Calculated properties

| Crystal | Symmetry | Case | Theory | Result |
|---|---|---|---|---|
| Ti4ON3 | Pm-3m | (210) surface plane, terminated by TiO (out of Ti2ON), with Ti2N2 beneath | DFT (r2SCAN) | work function Φ 2.4 eV |
| tantalum vanadium oxide TaV2O6 | Amm2 | - | r²SCAN+U | formation energy per atom -2.8 eV atom⁻¹ |